compound & symmetry & case & functional & result \\
\hline
NiPdP & P-62m & - & r2SCAN & superconducting temperature at other mu star (0.10) 2.9 K; superconducting temperature at other mu star (0.16) 1.2 K \\
La4N2Te3 & Pnma, No. 62 & at T = 600 K & r²SCAN+rVV10 & lattice thermal conductivity (a) 0.68 W/(m K); lattice thermal conductivity (b) 1.1 W/(m K); lattice thermal conductivity (c) 0.75 W/(m K) \\